Computed values

Compound & Symmetry & Case & Theory & Remark & Result \\
\hline
additional F atom in a-Mo$_2$C & - & averaged over structural models, ZPE neglected & RPBE on rescaled r2SCAN geometries & not checked against measurements; a most stable site has a host atom moved to another place, and a lower one may have been missed; a site's energy may be too low, if the glass itself settled; a learned potential made the glass & dissolution energy per atom from gaseous F$_2$ at the most stable site -1.22 eV \\
beta-trisilicon tetranitride & P6$_3$/m & C–O complex ($\mathrm{C_{N}}$–$\mathrm{O_{N}}$), lowest-energy configuration for each charge state & HSE06 hybrid DFT & the pair may not be bound; not checked against measurements & minimum principal component of the elastic dipole tensor, charge state +2, Fermi level at the valence band maximum (positive for expansion) -12.7 eV; elastic dipole P$_{mid}$ (intermediate eigenvalue, positive for outward expansion of the crystal), charge +2, E$_F$ = VBM 6.9 eV; most positive principal value of the elastic dipole tensor for charge state +2, Fermi level pinned at the VBM (positive for an expansive defect) 6.9 eV \\